First-principles data

| formula | symmetry | system | functional | remark | result |
|---|---|---|---|---|---|
| SiO2(101) (α-cristobalite, single SiOH: 4.9 nm⁻²) | - | N atom (in C12H29HfN3; bonded to 2 C and Hf; N-C 1.38 to 1.46 Å, N-Hf 2.10 Å) of the adsorbed product of the step O-Hf(NEt2)3* + H → O-Hf(NEt2)2(NEtCHMe)* + H2 (earlier: Hf(NEt2)4 binds at O-H and loses NEt2 as HNEt2), coverage 0.61 per nm² | HSE06 ΔSCF on r2SCAN+rVV10 geometries | not checked against measurements; the product may have lower forms | core-level N 1s binding-energy shift relative to N bonded to 2 C and Hf in gaseous Hf(NEt2)4 0.73 eV |
| m-zirconium(IV) oxide | - | N_O–Sr_Zr center, charge -1, on the O site with 3 Zr at 2.05 to 2.16 Å, atom: N with 1 O at 1.53 Å, 3 Zr at 2.08 to 2.53 Å and 1 Sr at 2.68 Å, part of the defect | PBEsol ΔSCF on r2SCAN geometries | such values missed their lab check | N 1s core-level binding energy shift relative to substitutional N on the O site in charge state -1 2.43 eV |
| 3C-gallium monophosphide | - | Cd_Ga–N_P center, charge -1, atom: N with 3 Ga at 1.99 Å and 1 Cd at 2.31 Å, part of the defect | HSE06 ΔSCF on r2SCAN geometries | such values missed their lab check; one k-point can split like atoms by about 0.3 eV | N 1s core-level binding energy shift relative to substitutional N on the P site in charge state 0 -0.84 eV |
| hexagonal lanthanum sesquioxide | P-3m1 | N_O–Zr_La center, charge 0, on the O site with 4 La at 2.37 to 2.45 Å, atom: N with 1 Zr at 1.97 Å and 3 La at 2.39 Å, part of the defect | r2SCAN ΔSCF | such values missed their lab check | N 1s core-level binding energy shift relative to substitutional N on the O site in charge state -1 0.83 eV; N 1s initial-state CLS vs. N_O (q = -1) 0.66 eV; final-state contribution to the N 1s core-level shift relative to N on the O site in charge state -1 0.17 eV |
| Al2O3 film on the Al0.25Ga0.75N(0001) substrate | - | N atom (bonded to 2 Al at 1.89 to 2.15 Å and 2 Ga at 1.94 to 1.96 Å; 3.2 Å from the defect's centre; 0.8 Å into the Al0.25Ga0.75N from the interface at the N face (000-1) of Al0.25Ga0.75N) at an N dangling bond (backed by three Al) (charge 0; spin moment 1 μB; 1.3 Å into the Al0.25Ga0.75N from the interface at the N face (000-1) of Al0.25Ga0.75N) in a stack | HSE06 ΔSCF | atoms' shifts narrowly missed their lab check; one small model of the interface; the glass has partly ordered; the mean of any spin-split line | ΔEB(N 1s) with respect to the mean EB inside the Al0.25Ga0.75N without the defect -0.38 eV |
| bare bixbyite In2O3(111) | - | N atom (bonded to 2 C and Si, and to In of the surface) of intact adsorbed SiMe3(NMe2), coverage 0.56 per nm² | r2SCAN ΔSCF on r2SCAN+rVV10 geometries | not checked against measurements | N 1s binding energy shift vs. N bound to 2 C and Si in gas-phase DMATMS 0.93 eV; initial-state contribution to the N 1s core-level shift relative to N bonded to 2 C and Si in gas-phase SiMe3(NMe2) 2.46 eV; final-state component of the N 1s CLS vs N bonded to 2 C and Si in Me3SiNMe2(g) -1.53 eV |
| a-HfO2 with OH coverage of 6.7 nm⁻² | - | N atom (in C9H17N2Zr; bonded to 2 C and Zr) of the adsorbed product of the step O-H* + ZrCp(NMe2)3 → O-Zr(C5H5)(NMe2)2* + HNMe2, coverage 0.84 per nm² | r2SCAN ΔSCF on r2SCAN+rVV10 geometries | not checked against measurements; one small patch, and a learned potential made the glass; the product may have lower forms | nitrogen 1s core-level binding-energy shift relative to gas-phase CpZr(NMe2)3 N bonded to 2 C and Zr, averaged over 3 atoms -0.96 eV; initial-state part of the N 1s shift (relative to N bonded to 2 C and Zr in gaseous ZrCp(NMe2)3, a mean over 3 such atoms) -0.16 eV; final-state (screening) part of the N 1s shift (relative to N bonded to 2 C and Zr in gaseous ZrCp(NMe2)3, a mean over 3 such atoms) -0.80 eV |
| Si3N4/GaN structure with polar interfaces | - | N atom (bonded to 3 Si at 1.70 to 1.78 Å; 1.8 Å from the defect's centre; 3.7 Å into the amorphous Si3N4 from the interface at the N face (000-1) of GaN) at a Si dangling bond (backed by three N) (charge 0; spin moment 1 μB; 5.1 Å into the amorphous Si3N4 from the interface at the N face (000-1) of GaN) in a stack | r2SCAN ΔSCF on HSE06 geometries | atoms' shifts narrowly missed their lab check; one small model of the interface; the mean of any spin-split line | N 1s core-level shift relative to the same atom in the defect-free structure -0.07 eV |
| clean Al(111) surface | - | N atom (bonded to 2 C and Zr, and to Al of the surface; one of 2 alike) of intact adsorbed ZrCp(NMe2)3, coverage 0.91 per nm² | PBEsol ΔSCF on r2SCAN+rVV10 geometries | not checked against measurements; partly dissociated, with a bond stretched by over 18% | core-level N 1s binding-energy shift (relative to N bonded to 2 C and Zr in gaseous ZrCp(NMe2)3, a mean over 3 such atoms, after adding the adsorbate-free surface's work function) -0.14 eV |
| clean Mo(110) surface | - | N atom (in C8H24N4Ta; bonded to 2 C and Ta, and to Mo of the surface; one of 3 alike) of the adsorbed product of the step Ta(NMe2)5 → Ta(NMe2)4* + NMe2*, coverage 0.89 per nm² | PBEsol ΔSCF on r2SCAN+rVV10 geometries | not checked against measurements; the product may have lower forms | core-level N 1s binding-energy shift (relative to N bonded to 2 C and Ta in gaseous Ta(NMe2)5, a mean over 5 such atoms, after adding the adsorbate-free surface's work function) 1.01 eV |
| fully strained Al0.25Ga0.75N epilayer on GaN(0001) | - | N atom (bonded to 4 Ga at 1.92 to 1.97 Å; 3.2 Å from the defect's centre; 4.2 Å into the GaN from the interface at the Ga face (0001) of GaN) at an N vacancy (charge -1; 4.2 Å into the GaN from the interface at the Ga face (0001) of GaN) in a stack | HSE06 ΔSCF | atoms' shifts narrowly missed their lab check; one small model of the interface; the alloy is an ordered stand-in | ΔEB(N 1s) with respect to the mean EB inside the GaN without the defect -0.60 eV |
| clean Cu(111) surface | - | N atom (in C2H6N; bonded to 2 C, and to 2 Cu of the surface) of the adsorbed product of the step Ta(NMe2)5 → Ta(NMe2)4* + NMe2*, coverage 1.14 per nm² | r2SCAN ΔSCF on r2SCAN+rVV10 geometries | not checked against measurements; the product may have lower forms; the hole is probably overscreened in this small cell | core-level N 1s binding-energy shift (relative to N bonded to 2 C and Ta in gaseous Ta(NMe2)5, a mean over 5 such atoms, after adding the adsorbate-free surface's work function) -0.18 eV; final-state (screening) part of the N 1s shift (relative to N bonded to 2 C and Ta in gaseous Ta(NMe2)5, a mean over 5 such atoms, after adding the adsorbate-free surface's work function) -2.26 eV |
| a-Ta2O5 with OH coverage of 4.7 nm⁻² | - | N atom (in C12H29N3Ta; bonded to 2 C and Ta; one of 2 alike) of the adsorbed product of the step O-H* + Ta(NtBu)(NEt2)3 → O-Ta(NtBu)(NEt2)2* + HNEt2, coverage 0.79 per nm² | HSE06 ΔSCF on r2SCAN+rVV10 geometries | not checked against measurements; one small patch, and a learned potential made the glass; the surface is metastable, as it has a lower form; the product may have lower forms | N 1s CLS vs. N bonded to 2 C and Ta in the free Ta(NtBu)(NEt2)3 molecule -1.04 eV |
| (0001) face of ruthenium with 25% of its hcp hollows filled by oxygen in a 2×2 superstructure | - | N atom (in C8H20N2Si; bonded to H, C and Si, and to Ru of the surface) of reacted SiH2(NHtBu)2 (split into C8H20N2Si (on O and Ru) and 2 × H (on Ru)), coverage 0.57 per nm² | PBEsol ΔSCF on r2SCAN+rVV10 geometries | not checked against measurements; other products may be lower | core-level N 1s binding-energy shift (relative to N bonded to H, C and Si in gaseous SiH2(NHtBu)2, after adding the adsorbate-free surface's work function) 0.05 eV |
| bare Ta(110) | - | N atom (in NH2; bonded to 2 H, and to 3 Ta of the surface) of the adsorbed product of the step NH3 → NH2* + H* (NH3 dissociates at a bond to H), coverage 0.81 per nm² | r2SCAN ΔSCF on r2SCAN+rVV10 geometries | not checked against measurements; the product may have lower forms | work-function-corrected N 1s binding energy shift vs. N with 3 bonded H neighbours in NH3 vapour (Φ of the adsorbate-free surface added) -2.07 eV; N 1s binding-energy shift excluding final-state relaxation, with the pre-adsorption surface work function added (reference: N bonded to 3 H in gas-phase NH3) 2.42 eV; final-state (FS) term of the N 1s CLS (ref. N bound to 3 H in NH3 gas, adsorbate-free surface WF added) -4.49 eV |
| sinoite (disilicon dinitride oxide) | - | C_N–V_N center, charge +2, atom: N with 4 Si at 1.79 to 2.04 Å, 4.5 Å from the defect | HSE06 ΔSCF on r2SCAN geometries | such values missed their lab check | ΔEB(N 1s) relative to the perfect crystal 2.26 eV |
| cubic boron nitride | - | S_N–Si_B center, charge 0, atom: N with 2 B at 1.42 Å and 1 Si at 1.64 Å, 1.6 Å from the defect | HSE06 ΔSCF on r2SCAN geometries | such values missed their lab check | ΔEB(N 1s) relative to the perfect crystal -2.93 eV |